SCAN predicts that hexagonal ordered W0.5Mo0.5B2 (P-6m2, hexagonal) (remark: doubtful: it includes the strain energy of another functional's geometry) has a relative energy taking the P-3m1 atomic ordering with 14% unlike-species pairs as zero of 1.152 meV atom⁻¹.